Computed values

decomposition of adsorbed CH3NCH2 to adsorbed CH3N and adsorbed CH2 on Co/Si-terminated CoSi2(110) by r2SCAN+rVV10//rev-vdW-DF2 (remark: the same calculation in rev-vdW-DF2 missed its lab check) -> transition-state energy relative to the adsorbed reactant 0.74 eV, apparent activation barrier, referenced to the gas-phase reactant -1.35 eV
bare Si0.5Ge0.5(100), with buckled dimers (p(2×2)), C atom (bonded to 3 C) of intact adsorbed Ru(EtCp)2, coverage 0.82 per nm² by r2SCAN+rVV10 (remark: one random arrangement of the alloy; partly dissociated, with a bond stretched by over 18%) -> d_min(C–C) 1.37 Å, maximum bond distance r_max(C–C) 1.49 Å, height along the surface normal, measured from the adsorbate-free slab's topmost heavy atom 2.3 Å